DFT results

Compound  Space group  Case  Method  Remark  Result
Be  P6_3/mmc  tensile loading in the [0001] direction, uniaxial stress state  r²SCAN  -  stiffness of the softest long-wavelength acoustic mode at a tensile strain of 12.5% 30.0 GPa
WC  P-6m2  WC-type phase, uniaxially strained normal to (0001), no Poisson relaxation  r²SCAN  -  stiffness of the softest long-wavelength acoustic mode at a tensile strain of 12% 157.3 GPa
Nb  Im-3m  in tension along [111], other stresses relaxed  r²SCAN  past the first instability in r2SCAN  stiffness of the softest long-wavelength acoustic mode at a tensile strain of 30% -1.5 GPa; stiffness of the softest long-wavelength acoustic mode at a tensile strain of 32.5% -8.5 GPa
ZrN  Fm-3m  tensile loading in the [110] direction, uniaxial stress state  r²SCAN  past the first instability in r2SCAN  stiffness of the softest long-wavelength acoustic mode at a tensile strain of 22.5% 8.8 GPa; stiffness of the softest long-wavelength acoustic mode at a tensile strain of 25% 1.6 GPa
SiC  F-43m  in biaxial tension in (111), equal strains in the plane, free along its normal  r²SCAN  -  ρv² of the softest acoustic branch as q → 0 (ε_biaxial = 16%) 60.7 GPa
CoSi2  Fm-3m  C1 fluorite lattice, fully relaxed shear along [001] on the (110) plane  r²SCAN  the structure may change to another form before the highest stress; past the first instability in r2SCAN  minimum eigenvalue of the acoustic tensor at 14.9% shear strain -1.4 GPa; minimum eigenvalue of the acoustic tensor at 17.5% shear strain 2.4 GPa; minimum eigenvalue of the acoustic tensor at 35% shear strain -33.2 GPa
NbAl3  I4/mmm  D0₂₂ structure, uniaxial strain (not stress) normal to (001), lateral lattice constrained  r²SCAN  past the first instability in r2SCAN  stiffness of the softest long-wavelength acoustic mode at a tensile strain of 18% 29.5 GPa; stiffness of the softest long-wavelength acoustic mode at a tensile strain of 21% -84.6 GPa
ZnS  F-43m  in tension along [110], other stresses relaxed  r²SCAN  -  stiffness of the softest long-wavelength acoustic mode at a tensile strain of 20% 4.6 GPa
IrSi  Pnma  MnP prototype, b < a < c setting, [100] tensile loading, other stresses relaxed to zero  r²SCAN  -  stiffness of the softest long-wavelength acoustic mode at a tensile strain of 5.6% 32.9 GPa
GaSb  F-43m  sheared along [001] on (110), cell otherwise free to relax  r²SCAN  -  minimum eigenvalue of the acoustic tensor at 28% shear strain 3.4 GPa